Q: What does r²SCAN + T-matrix and Boltzmann transport give for an Ir_Zn center in ZnInGaO₄ (indium gallium zinc oxide) in R3m, No. 160 (ordered model, q = +3, n_def = 1×10²⁰ cm⁻³, without phonon-carrier scattering) (remark: this method missed its lab check on dopants that give free carriers; the defect's scattering is probably a little low; the real, disordered material conducts heat much less well)?
A: The lattice thermal conductivity perpendicular to the c axis at 300 K is 17.5 W/m·K and the phonon thermal conductivity parallel to the c-axis at T = 300 K is 13.0 W/m·K.

Task: estimate the r²SCAN on HSE06 geometries result for Sn on Si's site next to interstitial Cr in diamond cubic Si in Fd-3m (charge +1, spin 5/2, about C2v symmetry, nucleus: Si with 4 Si at 2.34 to 2.36 Å, 4.54 Å from the atom with the most spin, mean of 4 alike) (remark: the isotropic part lacks core polarization).
Answer: Fermi-contact hyperfine coupling a for silicon-29 -3.17 MHz and anisotropic HF interaction constant b for ²⁹Si (defined by A∥ = a + 2b) -0.20 MHz

Q: What does DFT (r2SCAN) give for a Zn atom (bonded to 4 O; 2.80 Å from the defect) at interstitial H (charge -1; as a hydroxyl; nearest metals Zn at 2.6 Å, In at 2.7 Å, Ga at 2.8 Å, Zn at 2.8 Å and In at 2.8 Å) in a-InGaZnO (In:Ga:Zn = 5:1:6) (remark: not checked against measurements; a learned potential made the glass; it may ionize in a larger cell; metals trap two of the electrons, and in HSE06 such forms are almost never as stable as charge +1; without the cell's charged background, about 0.2 eV higher per unit of positive charge; with the core hole its sign may differ)?
A: The ΔE_B(Zn 1s, initial state) with respect to the pristine-film Zn average is 0.78 eV and the ΔE_B(Zn 1s, initial state) with respect to the same site in the defect-free cell is 0.17 eV.

Q: What does DFT (r2SCAN) give for argon impurity at the CSL Σ7 (213̄0)[0001] symmetric tilt boundary in close-packed hexagonal ruthenium (solute on the Ru site 1.1 Å away from the interface plane, boundary area of 0.61 nm² per solute atom) (remark: this method missed its lab check)?
A: The energy of the segregated solute minus that of the solute on a substitutional site in bulk Ru is -2.52 eV.